Computed values

α-cristobalite SiO2 (space group P43212), (001) surface, 15.5 Å film by LDA -> surface energy 2.3 J/m2 [lab value: SiO2 (amorphous): mean surface energy 0.26 J/m² (296 K, total surface energy, anhydrous, heat of solution)]
chalcopyrite cadmium germanium diarsenide by LDA -> volume 25 Å³/atom
Sr2HfZrN4 (space group C2/m) by LDA (remark: doubtful: it includes the strain energy of another functional's geometry) -> formation energy -2.0 eV/atom
ordered W₀.₅Mo₀.₅O₃ (space group P4mm, no. 99), neutral vacant molybdenum site (Va_Mo), simulation box of 32 atoms by r2SCAN (remark: doubtful: the moment doesn't fit the electron count, so bands are partly filled on this k-mesh) -> net spin moment of the cell 0.814 μB, largest spin moment on one atom 0.111 μB
monoclinic Cr₃Te₄(110) slab, 7.5 Å slab by PBEsol -> magnetic moment 1.4 μB/atom
BiSb3Se6, Cd substituting for Sb (site 1 of 3) in a sheet, 1 in 6 by PBEsol (remark: doubtful) -> work function 5.5 eV
CdZnCl₂Br₂ (space group Cm, no. 8), 2D form, thickness of 2 layers by LDA -> ionization potential 7.3 eV
TaAl12, (001) film, about 8 Å thick, with Ti for the outermost Al by PW91 -> magnetic moment 0.2 μB/atom
stannic sulfide (space group I-42d, no. 122) by MACE-MPA-0 (machine-learned potential) -> volume 30 Å³/atom
indium gallium zinc oxide (space group R3m, no. 160), nitrogen-on-oxygen substitution (N_O) (next to 1 Ga and 3 Zn), substituted fraction x = 1/16 by HSEsol -> calculated widest gap near the Fermi level 1.217 eV, calculated gap between filled and empty levels 0.000 eV, net spin moment of the cell 1 μB, largest spin moment on one atom 0.481 μB [lab value: undoped InGaZnO4 (phase not stated): band gap 3.4 eV]
ordered W₀.₁₂₅Mo₀.₈₇₅N (space group Pmm2, no. 25), neutral vacant molybdenum site (Va_Mo) (site 5 of 5), 32-atom supercell, elemental reference states by PET-OMat-S (machine-learned potential) -> formation energy -0.1 eV
TaW₂N₃ (space group P-6m2, no. 187), neutral vacant tungsten site (Va_W), 24-atom supercell, elemental reference states by PBEsol (remark: doubtful: it includes the strain energy of another functional's geometry) -> formation energy -1.3 eV
CaLaCd₂, (110)-oriented film, ≈11 Å thick, Ca → Y substitution at the outermost Ca sites by rVV10 -> density of states within about 0.2 eV of the Fermi level 1.026 states/eV per atom
PtPdGeSi(110) slab (space group Pmc2₁, no. 26), 9.3 Å slab by PET-OMAD-S (machine-learned potential) -> surface energy 1.1 J/m2
Ga2AlNP2, (010) film, about 7 Å thick (on the ordered crystal's own axes), with Sb for the outermost P by PBE+D3(BJ) -> ionization potential 5.1 eV
Mg₃Ni₁₈Pt₂B₆ (space group Fmm2, no. 42), dopant pair: middle by PBE (remark: doubtful) -> density of states within about 0.4 eV of the Fermi level 0.711 states/eV per atom
CuBi (space group P6₃/mmc, no. 194), silicon-on-bismuth substitution (Si_Bi), substituted fraction x = 1/16 by PBEsol (remark: doubtful: the average over energy may be far from the value at the Fermi level itself, and can even change the other way) -> density of states within about 0.4 eV of the Fermi level 0.397 states/eV per atom
WSSe (space group P-3m1, no. 164), 2D form, thickness of 4 layers by PBE+D3(BJ) -> cleavage energy 0.6 J/m2
theta-CuGa2 (space group P4/mmm), Si substituting for Ga, 1 in 16 by PBEsol -> lattice constant a 2.813 Å, lattice constant c 5.758 Å, mean distance from the doped site to its 9 nearest neighbours 2.635 Å, change in volume per atom -0.304 %
Sc3B5As7P (space group Pm) by PBEsol -> mean distance from As to its nearest neighbour 2.063 Å, mean distance from P to its nearest neighbour 1.954 Å
HfNi₂Si₂ (space group I4/mmm, no. 139) by PBE -> formation energy -0.7 eV/atom
dirubidium sulfide(010) slab (space group Pnma, no. 62), 10.1 Å slab by RPBE -> calculated band gap 1.5 eV
ordered ZnTe₀.₂₅Se₀.₇₅ (space group P-43m, no. 215), neutral vacant tellurium site (Va_Te), simulation box of 32 atoms by PBE -> mean outward shift of the defect site's first shell of neighbours -0.215 Å, largest shift of a host atom 0.872 Å
face-centered cubic titanium(110) slab, 8.6 Å slab by PBE (remark: doubtful: it includes the strain energy of another functional's geometry) -> surface energy 1.9 J/m2 [lab value: Ti (P63/mmc): mean surface energy 1.7 J/m²]
calcite-type gallium orthoborate, germanium-on-gallium substitution (Ge_Ga), substituted fraction x = 1/8 by HSE06 -> calculated widest gap near the Fermi level 3.425 eV, calculated gap between filled and empty levels 1.336 eV, net spin moment of the cell 1 μB, largest spin moment on one atom 0.268 μB
TiS (space group P63/mmc), (10-10) surface, 11.0 Å film by PBEsol -> work function 4.0 eV
BaSrZrTiO₆ (space group Pmmm, no. 47) by PBE -> density 5.578 g/cm³, mean distance to the nearest neighbour 2.181 Å, lattice constant a 4.115 Å, lattice constant b 5.767 Å, lattice constant c 5.771 Å, mean distance from Ba to its 12 nearest neighbours 2.905 Å
fcc nickel(111) slab, 5.9 Å slab by PBE -> work function 5.0 eV [lab value: work function 5.2 eV ((111) face)]
L10 CuNi by EAM (force field) -> bulk modulus 155 GPa
C15 LaRu₂ by r2SCAN -> density of states within about 0.4 eV of the Fermi level 1.305 states/eV per atom
ordered Mo₀.₅W₀.₅Te₂ (space group C2/m, no. 12), 2D form, 1-layer-thick film by rev-vdW-DF2 -> electron affinity 3.9 eV
CrFe2 (space group Fmmm), (001) surface, 11.8 Å film by PET-OMat-S (machine-learned potential) (remark: not the ground state) -> surface energy 2.6 J/m2